Formula, Space group, Method, Computed band gap [eV]
K₂AcSbS₄, "P2/m, no. 10", HSE06 hybrid DFT, 2.08